First-principles data

Task: estimate the r2SCAN+rVV10//rev-vdW-DF2 result for the reaction Mo(CH2CHCH2)Cp(CO)2* → Mo(CH2CHCH2)(CO)2* + (Cp)* on Mo(110) precovered with 4.6 O per nm² (1.75 nm² surface supercell) (remark: the same calculation in rev-vdW-DF2 missed its lab check on clean surfaces' barriers; the barrier may be too high, as the path starts above the reactants' lowest state; DFT didn't follow the whole path; the clean surface's value is doubtful).
Answer: ETS(covered) − ETS(clean), both relative to the gas phase 1.13 eV

Q: What does optB88-vdW//rev-vdW-DF2 give for the reaction Rh(C2H4)2(Cp)* → Rh(C2H4)2* + (Cp)* on Rh(111) precovered with 1.9 (Cp) per nm² (1.57 nm² cell) (remark: the same calculation in rev-vdW-DF2 missed its lab check on clean surfaces' barriers; the clean surface's value is doubtful; only an estimate, as no saddle converged)?
A: The ETS(covered) − ETS(clean), both relative to the gas phase is 0.60 eV.